| formula | space group | system | functional | remark | result |
|---|---|---|---|---|---|
| Sc2GeSb | R-3m | on the lattice of Sc2SnSb | MACE-MPA-0 (machine-learned potential) | without LO-TO splitting | highest Γ-point phonon frequency 181 cm^-1 |
| CdZn5S4Se2 | #156 | at a pressure of 1 GPa | DD-RSH-CAM | - | calculated E_gap 3.16 eV |
| La3In2 | #71 | -3.6% (010) biaxial strain | HSE06 | - | calculated E_gap 0.00 eV |
| MgVSi | P4/nmm | at 4 GPa | SCAN | - | volume per atom 15.5 Å3/atom |